Simulation summary

* LiCe2TiO6 (P21/c): r²SCAN+U electron occupation of the 5d subshell per cerium atom 1.3, VBM-referenced center of mass of the occupied Ce 5d partial DOS -4.51 eV, electron occupation of the 4f subshell per cerium atom 0.9, VBM-referenced center of mass of the occupied Ce 4f partial DOS -1.45 eV, electron occupation of the 3d subshell per titanium atom 1.9, VBM-referenced center of mass of the occupied Ti 3d partial DOS -4.70 eV
* FrEuMnSe3 (Cmcm): r²SCAN+rVV10 electron occupation of the 5d subshell per europium atom 1.8, electron occupation of the 4f subshell per europium atom 6.6, band center ε_4f − EF of occupied Eu states -0.71 eV, electron occupation of the 3d subshell per manganese atom 5.3, band center ε_3d − EF of occupied Mn states -2.96 eV, electron occupation of the 4p subshell per selenium atom 4.8
* Pb3HgO3 (R-3): r²SCAN+rVV10 electron occupation of the 6s subshell per lead atom 1.7, VBM-referenced center of mass of the occupied Pb 6s partial DOS -6.00 eV, electron occupation of the 6p subshell per lead atom 1.3, VBM-referenced center of mass of the occupied Pb 6p partial DOS -2.60 eV, electron occupation of the 5d subshell per mercury atom 10, VBM-referenced center of mass of the occupied Hg 5d partial DOS -5.86 eV
* Co2CuGe2 (Pmma): DFT-r2SCAN electron occupation of the 3d subshell per cobalt atom 8.0, band center ε_3d − EF of occupied Co states -2.04 eV, electron occupation of the 3d subshell per copper atom 9.7, band center ε_3d − EF of occupied Cu states -3.53 eV, electron occupation of the 4s subshell per germanium atom 1.5, band center ε_4s − EF of occupied Ge states -9.49 eV
* PdF4 (Cmce): r²SCAN+rVV10 electron occupation of the 4d subshell per palladium atom 7.6, band center ε_4d − EF of occupied Pd states -4.11 eV, electron occupation of the 2p subshell per fluorine atom 5.4, band center ε_2p − EF of occupied F states -3.33 eV
* La2SiO4Se (Pbcm): DFT-r2SCAN electron occupation of the 2p subshell per oxygen atom 4.9, VBM-referenced center of mass of the occupied O 2p partial DOS -4.52 eV, electron occupation of the 4p subshell per selenium atom 4.7, VBM-referenced center of mass of the occupied Se 4p partial DOS -1.30 eV
* BaCuGa6 (P4/mmm): DFT-r2SCAN electron occupation of the 5p subshell per barium atom 5.9, band center ε_5p − EF of occupied Ba states -13.50 eV, electron occupation of the 3d subshell per copper atom 9.7, band center ε_3d − EF of occupied Cu states -3.56 eV, electron occupation of the 4s subshell per gallium atom 1.1, band center ε_4s − EF of occupied Ga states -6.46 eV
* LiCm(CO3)2 (C2/c): DFT-r2SCAN Cm 6d orbital occupancy per atom 1.1, center of gravity of occupied Cm 6d states relative to the valence band edge Ev -4.53 eV, Cm 5f orbital occupancy per atom 7.1, center of gravity of occupied Cm 5f states relative to the valence band edge Ev -1.11 eV, electron occupation of the 2p subshell per carbon atom 1.4, VBM-referenced center of mass of the occupied C 2p partial DOS -6.48 eV
* Ru5AlSi4 (P4/mmm): DFT-r2SCAN electron occupation of the 4d subshell per ruthenium atom 7.6, band center ε_4d − EF of occupied Ru states -3.13 eV, electron occupation of the 3p subshell per aluminum atom 2.0, band center ε_3p − EF of occupied Al states -4.42 eV, electron occupation of the 3p subshell per silicon atom 2.5, band center ε_3p − EF of occupied Si states -5.22 eV
* C4H14F5InN2 (Ibam): r²SCAN+rVV10 electron occupation of the 2p subshell per nitrogen atom 4.1, VBM-referenced center of mass of the occupied N 2p partial DOS -5.21 eV, electron occupation of the 1s subshell per hydrogen atom 0.6, VBM-referenced center of mass of the occupied H 1s partial DOS -4.05 eV, electron occupation of the 5s subshell per indium atom 0.4, VBM-referenced center of mass of the occupied In 5s partial DOS -3.84 eV
* Ag3VCl2F6 (C2/m): DFT-r2SCAN electron occupation of the 4d subshell per silver atom 9.9, VBM-referenced center of mass of the occupied Ag 4d partial DOS -1.91 eV, electron occupation of the 3d subshell per vanadium atom 2.6, VBM-referenced center of mass of the occupied V 3d partial DOS -6.22 eV, electron occupation of the 3p subshell per chlorine atom 5.5, VBM-referenced center of mass of the occupied Cl 3p partial DOS -2.99 eV
* Ba2Pd6ZnB (R-3m): DFT-r2SCAN electron occupation of the 2p subshell per boron atom 2.4, band center ε_2p − EF of occupied B states -4.38 eV
* MnPd4Bi (C2/m): DFT-r2SCAN electron occupation of the 6p subshell per bismuth atom 3.2, band center ε_6p − EF of occupied Bi states -4.41 eV
* Na2FeIO6 (P21/c): DFT-r2SCAN electron occupation of the 3d subshell per iron atom 5.7, VBM-referenced center of mass of the occupied Fe 3d partial DOS -4.08 eV, electron occupation of the 5p subshell per iodine atom 1.4, VBM-referenced center of mass of the occupied I 5p partial DOS -6.73 eV, electron occupation of the 2p subshell per oxygen atom 5.1, VBM-referenced center of mass of the occupied O 2p partial DOS -2.58 eV
* Mn2VTe4 (C2/m): DFT-r2SCAN electron occupation of the 3d subshell per manganese atom 5.4, band center ε_3d − EF of occupied Mn states -3.73 eV, electron occupation of the 3d subshell per vanadium atom 3.9, band center ε_3d − EF of occupied V states -1.54 eV, electron occupation of the 5s subshell per tellurium atom 1.9, band center ε_5s − EF of occupied Te states -11.48 eV
* Cm2MoN4 (Fddd): DFT-r2SCAN Cm 6d orbital occupancy per atom 1.4, center of gravity of occupied Cm 6d states relative to the valence band edge Ev -2.69 eV, Cm 5f orbital occupancy per atom 7.1, center of gravity of occupied Cm 5f states relative to the valence band edge Ev -1.77 eV, electron occupation of the 4d subshell per molybdenum atom 3.8, VBM-referenced center of mass of the occupied Mo 4d partial DOS -3.80 eV
* Rb4Cu3HgF12 (Im-3m): r²SCAN+U electron occupation of the 2p subshell per fluorine atom 5.8, VBM-referenced center of mass of the occupied F 2p partial DOS -3.53 eV
* PbGa2UCl8 (P2/m): r²SCAN+rVV10 electron occupation of the 6d subshell per uranium atom 2.1, electron occupation of the 5f subshell per uranium atom 2.8, VBM-referenced center of mass of the occupied U 5f partial DOS -0.86 eV, electron occupation of the 3p subshell per chlorine atom 5.3, VBM-referenced center of mass of the occupied Cl 3p partial DOS -3.20 eV
* ZrNbW4 (F-43m): DFT-r2SCAN electron occupation of the 4d subshell per zirconium atom 2.9, band center ε_4d − EF of occupied Zr states -2.21 eV, electron occupation of the 4d subshell per niobium atom 4.1, band center ε_4d − EF of occupied Nb states -2.14 eV, electron occupation of the 5d subshell per tungsten atom 5.0, band center ε_5d − EF of occupied W states -2.74 eV
* Cs2PbNp3S8 (R3m): r²SCAN+rVV10 electron occupation of the 5p subshell per cesium atom 6.0, VBM-referenced center of mass of the occupied Cs 5p partial DOS -8.00 eV, electron occupation of the 6s subshell per lead atom 1.9, VBM-referenced center of mass of the occupied Pb 6s partial DOS -7.30 eV, electron occupation of the 6p subshell per lead atom 1.6, electron occupation of the 6d subshell per neptunium atom 2.3
* TbCrO3 (Pnma): r²SCAN+U electron occupation of the 5d subshell per terbium atom 1.2, VBM-referenced center of mass of the occupied Tb 5d partial DOS -3.80 eV, electron occupation of the 3d subshell per chromium atom 4.1, VBM-referenced center of mass of the occupied Cr 3d partial DOS -2.30 eV, electron occupation of the 2p subshell per oxygen atom 5.0, VBM-referenced center of mass of the occupied O 2p partial DOS -3.28 eV
* Y2HfTaN4 (P2/m): DFT-r2SCAN electron occupation of the 4d subshell per yttrium atom 1.7, band center ε_4d − EF of occupied Y states -4.14 eV, electron occupation of the 5d subshell per hafnium atom 2.2, band center ε_5d − EF of occupied Hf states -4.73 eV, electron occupation of the 5d subshell per tantalum atom 3.1, band center ε_5d − EF of occupied Ta states -4.38 eV
* Gd5CuBi3 (P63/mcm): r²SCAN+rVV10 electron occupation of the 6s subshell per bismuth atom 1.6, band center ε_6s − EF of occupied Bi states -11.31 eV, electron occupation of the 6p subshell per bismuth atom 3.6, band center ε_6p − EF of occupied Bi states -2.88 eV
* OsClF3 (P-1): r²SCAN+rVV10 electron occupation of the 5d subshell per osmium atom 5.5, VBM-referenced center of mass of the occupied Os 5d partial DOS -4.62 eV, electron occupation of the 3p subshell per chlorine atom 5.1, VBM-referenced center of mass of the occupied Cl 3p partial DOS -2.53 eV, electron occupation of the 2p subshell per fluorine atom 5.5, VBM-referenced center of mass of the occupied F 2p partial DOS -4.34 eV
* Sr2Pd2GaAl (Ibam): DFT-r2SCAN electron occupation of the 3p subshell per aluminum atom 2.2, band center ε_3p − EF of occupied Al states -2.91 eV
* Cs2VI2Br4 (I4/mmm): r²SCAN+U+rVV10 electron occupation of the 5p subshell per cesium atom 6.0, VBM-referenced center of mass of the occupied Cs 5p partial DOS -7.17 eV, electron occupation of the 3d subshell per vanadium atom 3.4, VBM-referenced center of mass of the occupied V 3d partial DOS -2.62 eV, electron occupation of the 5p subshell per iodine atom 5.4, VBM-referenced center of mass of the occupied I 5p partial DOS -1.21 eV
* AgZr2TeO8 (C2/m): DFT-r2SCAN electron occupation of the 4d subshell per silver atom 9.4, VBM-referenced center of mass of the occupied Ag 4d partial DOS -3.00 eV, electron occupation of the 4d subshell per zirconium atom 1.7, VBM-referenced center of mass of the occupied Zr 4d partial DOS -4.05 eV, electron occupation of the 5s subshell per tellurium atom 0.6, VBM-referenced center of mass of the occupied Te 5s partial DOS -10.27 eV
* Ca3PdIn3Sn2 (P-62m): DFT-r2SCAN electron occupation of the 5s subshell per tin atom 1.5, band center ε_5s − EF of occupied Sn states -7.30 eV, electron occupation of the 5p subshell per tin atom 3.5, band center ε_5p − EF of occupied Sn states -2.00 eV
* K2Fe(CO3)2 (C2/m): r²SCAN+U electron occupation of the 3p subshell per potassium atom 6.0, VBM-referenced center of mass of the occupied K 3p partial DOS -12.93 eV, electron occupation of the 3d subshell per iron atom 6.2, VBM-referenced center of mass of the occupied Fe 3d partial DOS -3.36 eV, electron occupation of the 2p subshell per carbon atom 1.4, VBM-referenced center of mass of the occupied C 2p partial DOS -7.31 eV
* Mn(N2H5)2(SO4)2 (P-1): r²SCAN+U+rVV10 electron occupation of the 3d subshell per manganese atom 5.2, VBM-referenced center of mass of the occupied Mn 3d partial DOS -2.29 eV, electron occupation of the 2p subshell per nitrogen atom 3.8, VBM-referenced center of mass of the occupied N 2p partial DOS -7.47 eV, electron occupation of the 1s subshell per hydrogen atom 0.4, VBM-referenced center of mass of the occupied H 1s partial DOS -8.27 eV
* Ag3ZnGa6 (P-3m1): DFT-r2SCAN electron occupation of the 4d subshell per silver atom 9.8, band center ε_4d − EF of occupied Ag states -5.48 eV, electron occupation of the 3d subshell per zinc atom 10, band center ε_3d − EF of occupied Zn states -7.91 eV, electron occupation of the 4s subshell per gallium atom 1.3, band center ε_4s − EF of occupied Ga states -5.90 eV
* Na3PdH4 (Pmn21): DFT-r2SCAN electron occupation of the 4d subshell per palladium atom 9.3, band center ε_4d − EF of occupied Pd states -4.05 eV, electron occupation of the 1s subshell per hydrogen atom 1.4, band center ε_1s − EF of occupied H states -5.12 eV